As measured, Mo2O8Zr (monoclinic, C2/c) has a density of 4.771 g/cm³ (powder, X-ray density, X-ray diffraction). orthorhombic Mo$_{2}$O$_{8}$Zr (#31) was studied in r2SCANh, where its computed smallest direct gap equals 4.65 eV, its computed band gap in the presence of spin-orbit coupling equals 4.50 eV, its density ρ equals 3.45 g cm⁻³ and its energy relative to competing phases equals 6 meV/atom.

monoclinic BaCrO$_{6}$Te (#5) was studied in HSE06, on the structure from r2SCAN, where its optical permittivity ε$_{opt}$ equals 3.71.

Within r2SCAN+rVV10, monoclinic GaInS$_{3}$TeZn (#10) is found to have a density ρ of 4.69 g cm⁻³ and a cohesive energy of 3.47 eV/atom.

LiGaMo2O8 (P-1) (temperature: 300) was studied in Boltzmann equation in PET-MAD, on a structure that the potential relaxed and DFT didn't, where its average lattice thermal conductivity at 300 K from the Boltzmann transport equation with a machine-learned potential equals 1.71 W/(m·K), its κ$_{ph}$ at 300 K along the most thermally conductive direction, from the BTE using a machine learning potential (MLP) equals 1.83 W/(m·K), its Boltzmann-transport lattice thermal conductivity κ$_{l}$ along the poorest-conducting direction at 300 K from a machine-learned force field equals 1.57 W/(m·K), its anisotropy factor κ$_{lat}$(max)/κ$_{lat}$(min) at T = 300 K from the BTE with MLIP force constants equals 1.17, its mean phonon thermal conductivity κ$_{ph}$ at 300 K for isotopically pure material (Boltzmann transport, machine-learned force field) equals 1.72 W/(m·K) and its mean relative phonon linewidth at 300 K (BTE, machine-learning potential) equals 4.30 %.

Within r2SCAN, from the optical spectrum, SmIrSb (Pnma) is found to have an intraband plasma frequency of 3.51 eV.

hexagonal Al$_{2}$Ba$_{3}$Ge$_{3}$ (#189) (spin-orbit: if heavy) was studied in linear response in r2SCAN, where its electron-phonon coupling parameter λ$_{el}$-ph equals 0.371.

When Al2BaO4 (P63) is measured, the density is 3.99 g/cm³. Within DFT (r2SCAN), paraelectric Al$_{2}$BaO$_{4}$ is found to have a density ρ of 4.07 g cm⁻³, an energy relative to competing phases of -20 meV/atom and a cohesive energy of 6.26 eV/atom.

monoclinic As$_{3}$CuGe$_{2}$ (#9) was studied in r2SCAN+rVV10, with independent particles, where its imaginary part of the film's refractive index at 193 nm equals 2.40, its 193 nm refractive index (RI) of the film equals 1.38 and its layer thickness d (OD = 3, λ = 193 nm) equals 46 nm.